Calculations on S on C's site in C [Fd-3m] (charge +2) with PBEsol (remark: from a small supercell, whose images affect the defect strongly) yield a d_S–C (4 nearest C) of 1.69 Å and a S–C bond-stretching force constant (4 nearest C neighbours) of 18.7 eV/Å².